DFT results

Q: What does DFT (PBEsol) give for Cd2RaSb2 (P-3m1)?
A: The mean atomic volume is 32.7 Å³/atom.